Calculated properties

Sr6TiO8 (space group Fm-3m)
functional: PET-OMAD-S (machine-learned potential)
longitudinal wave speed cL in a polycrystal: 6.205 km/s
polycrystalline transverse sound velocity: 3.695 km/s
Debye temperature from elastic constants: 479.0 K

In4Ga2AsP3Sb2 (space group P1, triclinic)
functional: DFT-PBEsol
longitudinal wave speed cL in a polycrystal: 4.342 km/s
polycrystalline transverse sound velocity: 2.399 km/s
Debye temperature from elastic constants: 266.4 K

WMnFeAl (space group F-43m)
functional: SevenNet-0 (machine-learned potential)
longitudinal wave speed cL in a polycrystal: 5.570 km/s
polycrystalline transverse sound velocity: 2.373 km/s
Debye temperature from elastic constants: 341.8 K

Hf3TaNi2 (space group Fmm2, orthorhombic)
functional: DFT-PBEsol
longitudinal wave speed cL in a polycrystal: 3.940 km/s
polycrystalline transverse sound velocity: 1.676 km/s
Debye temperature from elastic constants: 221.0 K

Mg3VO4 (space group Cmmm)
functional: DFT-PBEsol
remark: not the ground state
longitudinal wave speed cL in a polycrystal: 8.331 km/s
polycrystalline transverse sound velocity: 5.012 km/s
Debye temperature from elastic constants: 779.5 K

LiHfIrSn (space group F-43m, cubic)
functional: PET-OMAD-S (machine-learned potential)
longitudinal wave speed cL in a polycrystal: 4.281 km/s
polycrystalline transverse sound velocity: 2.263 km/s
Debye temperature from elastic constants: 296.6 K

Cu3PS4 (space group P-43m, cubic)
functional: PET-MAD-S 1.6 (machine-learned potential)
longitudinal wave speed cL in a polycrystal: 5.531 km/s
polycrystalline transverse sound velocity: 2.866 km/s
Debye temperature from elastic constants: 370.0 K

RbZnCdBO3Cl2 (space group R3, rhombohedral)
functional: DFT-PBEsol
longitudinal wave speed cL in a polycrystal: 3.674 km/s
polycrystalline transverse sound velocity: 1.864 km/s
Debye temperature from elastic constants: 218.4 K